Computed values

monoclinic Br1 Cl1 Fr1 H1 in Pm, point defect V$_\text{Br}^{0}$, 32-atom host supercell, chemical potentials taken from the elemental phases / r2SCAN+D3(BJ)-ATM / defect formation energy 3.63 eV
trigonal As4 Ga5 In1 Sb2 in P3m1, point defect As$_\text{Ga}^{0}$ (site 2 of 5), 36-atom host supercell, chemical potentials taken from the elemental phases / MS0 (remark: doubtful: it includes the strain energy of another functional's geometry) / defect formation energy 1.70 eV